compound; symmetry; case; functional; result
trigonal AuBa2; P-3m1; applied [11-20]–[0001] shear of +1.5%; PET-OMat-S (machine-learned potential); "energy relative to the unstrained cell -0.699 meV/atom; shear stress -0.211 GPa"
tetragonal ZnHg4S5; I-4m2; uniaxial ε_[100] = +1%, ε⊥ = 0; DFT-r2SCAN; "energy relative to the unstrained cell 0.688 meV/atom; uniaxial stress, positive in tension 0.892 GPa"
trigonal TaSi2C3; P3m1; uniaxial [0001] strain of +2%; MACE-MPA-0 (machine-learned potential); "energy relative to the unstrained cell 4.699 meV/atom; uniaxial stress, positive in tension 6.450 GPa"
monoclinic ZnCdMg2Se4; Cm; ε_biax = -0.8% in the (001) plane; DFT-r2SCAN; "energy relative to the unstrained cell 0.746 meV/atom; mean in-plane stress, positive in tension -0.579 GPa"